Simulation summary

Task: estimate the r²SCAN+D3(BJ) result for an atomically thin sheet of Li2HfBr6 (P-31m, No. 162) (2L).
Answer: electron affinity 3.84 eV

Task: estimate the DFT-HSE06 result for arsenopyrite-type iridium pernitride.
Answer: calculated width of the largest electronic gap close to EF 1.180 eV and calculated HOMO-LUMO gap 1.180 eV

Task: estimate the DFT-HSE06 result for a neutral missing lanthanum atom (VLa) (next to 2 As and 4 Se) in La2AsSe (Pmmn, No. 59) (supercell size: 32 atoms).
Answer: density of states within about 0.4 eV of the Fermi energy 0.258 states/eV per atom

Task: estimate the DFT-r2SCAN result for a neutral missing scandium atom (VSc) in ScPdNi4 (F-43m, No. 216) (supercell size: 24 atoms).
Answer: density of states within about 0.4 eV of the Fermi energy 1.351 states/eV per atom

Task: estimate the DFT (LDA) result for Hf5Zr3N8 (P2/m, No. 10).
Answer: density of states within about 0.4 eV of the Fermi energy 0.293 states/eV per atom

Task: estimate the DFT-r2SCAN result for SnSiO4 (P63mc).
Answer: electron band mass 0.51 m_e

Q: What does DFT-r2SCAN give for the (110) surface of LiNi2Si (Fm-3m) (5.8 Å film)?
A: The calculated bandgap is 0.00 eV.

Q: What does DFT-r2SCAN give for a (11-20)-oriented MgZn2SSe2 surface (P3m1, No. 156) (8.0-Å-thick slab)?
A: The ionization potential is 6.17 eV.

Q: What does DD-RSH-CAM give for Zn substituting for W in WO3 (P-421m) (1 in 8)?
A: The calculated HOMO-LUMO gap is 1.629 eV, the total spin magnetic moment of the cell is 2 Bohr magnetons and the maximum spin magnetic moment on a single atom is 1.271 Bohr magnetons.

Q: What does DFT-PBEsol give for Ti2TaNbAl11Hg (P4/mmm, No. 123)?
A: The density of states within about 0.4 eV of the Fermi energy is 0.427 states/eV per atom.

Task: estimate the PET-OMAD-S (machine-learned potential) result for a neutral missing calcium atom (VCa) in CaMg2Pt (Pnma, No. 62) (32-atom cell, μi = μi(pure element)).
Answer: ΔEf 2.03 eV

Task: estimate the vdW-DF2 result for a neutral missing zirconium atom (VZr) (site 1 of 3) in HfZr5C5 (P-1, No. 2) (supercell size: 33 atoms).
Answer: density of states within about 0.4 eV of the Fermi energy 0.346 states/eV per atom

Q: What does DFT-r2SCAN give for the neutral iridium self-interstitial (Ir(i)) in fcc iridium (Fm-3m, No. 225) (supercell size: 27 atoms)?
A: The density of states within about 0.4 eV of the Fermi energy is 0.910 states/eV per atom.

Q: What does vdW-DF3-opt2 give for KTlCdSnTe4 (I222, No. 23)?
A: The calculated bandgap is 1.01 eV.

Q: What does WC give for a chlorine-for-sulfur substitution (ClS) in Cs2PdS2 (Immm, No. 71) (substitution level 1/14) (remark: doubtful: it includes the strain energy of another functional's geometry)?
A: The ΔE_sub is -0.05 eV.

Task: estimate the DFT-PBEsol result for an yttrium-for-niobium substitution (YNb) in double perovskite strontium aluminum niobate (substitution level 1/4) (remark: doubtful: the moment doesn't fit the electron count, so bands are partly filled on this k-mesh).
Answer: total spin magnetic moment of the cell 1.333 Bohr magnetons and maximum spin magnetic moment on a single atom 0.099 Bohr magnetons

Q: What does DFT-r2SCAN give for a scandium-for-titanium substitution (ScTi) in TiAl3 (titanium trialuminide) (C2/m, No. 12) (substitution level 1/9)?
A: The ΔE_sub is 0.42 eV.

Task: estimate the DFT-HSE06 result for Mg2PtGaO6 (R3, No. 146).
Answer: density of states within about 0.4 eV of the Fermi energy 0.302 states/eV per atom

Q: What does DFT (LDA) give for a neutral missing chlorine atom (VCl) (site 3 of 3) in TaCl4 (tantalum tetrachloride) (C2/m, No. 12) (supercell size: 40 atoms) (remark: doubtful: the moment doesn't fit the electron count, so bands are partly filled on this k-mesh)?
A: The total spin magnetic moment of the cell is 0.850 Bohr magnetons and the maximum spin magnetic moment on a single atom is 0.268 Bohr magnetons.

Q: What does MACE-MPA-0 (machine-learned potential) give for Fe substituting for V (site 3 of 5) in V11Ru (C2/m) (1 in 22)?
A: The ΔE_sub is -0.33 eV.

Task: estimate the DFT-r2SCAN result for Ag4TeSe5 (I4/m).
Answer: E_form -0.08 eV per atom

Task: estimate the BEEF-vdW result for a selenium-for-phosphorus substitution (SeP) in BaSrPd2P2 (P-3m1, No. 164) (substitution level 1/8) (remark: doubtful: it includes the strain energy of another functional's geometry).
Answer: ΔE_sub -0.86 eV

Q: What does r²SCAN+D3(BJ) give for neutral antisite gold on the copper sublattice (AuCu) in AuCu4 (C2/m, No. 12) (supercell size: 30 atoms)?
A: The density of states within about 0.4 eV of the Fermi energy is 0.269 states/eV per atom.

Q: What does DFT-r2SCAN give for the (110) surface of Ta3Mo2Rh (P4/mmm) (9.1 Å film)?
A: The average nearest-neighbor distance is 2.669 Å, the slab thickness between the outermost nuclei is 6.766 Å and the separation of the closest pair of atoms is 2.603 Å.

Task: estimate the r²SCAN+rVV10 result for a neutral Co-on-Fe antisite (next to 3 Co, 7 Fe and 4 Ge) in Fe4CoGe2 (R-3m) (28-atom cell).
Answer: density of states within about 0.4 eV of the Fermi energy 0.558 states/eV per atom, spin polarisation near the Fermi level -35.17 %, total spin magnetic moment of the cell 43.65 Bohr magnetons and maximum spin magnetic moment on a single atom 2.814 Bohr magnetons

Q: What does HISS give for neutral antisite boron on the arsenic sublattice (BAs) in B3NPAs (Cm, No. 8) (supercell size: 24 atoms)?
A: The density of states within about 0.4 eV of the Fermi energy is 0.069 states/eV per atom.

Task: estimate the HSEsol result for a phosphorus-for-selenium substitution (PSe) in skippenite (Bi2Se2Te) (substitution level 1/14).
Answer: maximum spin magnetic moment on a single atom 0.084 Bohr magnetons

Task: estimate the DFT-PBEsol result for Hf5ZrSn2Ge (Amm2, No. 38).
Answer: cell volume per atom 20.8 Å³ per atom

Task: estimate the DFT-PBEsol result for a (11-20)-oriented AuInSb surface (P3m1, No. 156) (12.2-Å-thick slab).
Answer: density of states within about 0.2 eV of the Fermi energy 0.462 states/eV per atom

Q: What does r²SCAN+D3(BJ)-ATM give for a germanium-for-bismuth substitution (GeBi) in BaBi2Al2O7 (R32, No. 155) (substitution level 1/8)?
A: The ΔE_sub is -0.20 eV.

Q: What does DFT-PBEsol give for BeZnS2 (Pna2_1, No. 33)?
A: The cell volume per atom is 16.5 Å³ per atom.

Task: estimate the r²SCAN+rVV10 result for a lead-for-indium substitution (PbIn) (next to 2 Ir) in SrIrIn4 (Pmma, No. 51) (substitution level 1/16).
Answer: density of states within about 0.4 eV of the Fermi energy 0.228 states/eV per atom